Calculated properties

DFT (PBEsol) run on tetragonal BST50 (BaSrTi2O6) (P4/mmm, no. 123), -0.75% (100) biaxial strain finished: c lattice constant = 7.810 Å, density ρ = 5.731 g/cm^3, ⟨dNN⟩ = 2.109 Å, distance from oxygen to the closest atom in its first coordination shell = 1.916 Å, maximum first-shell O–neighbour separation r_max = 1.989 Å, relative change in the (100) interplanar spacing = 0.510 %